- monoclinic MoMnC (P21/c, No. 14): r2SCAN volume per atom 11.6 A^3/atom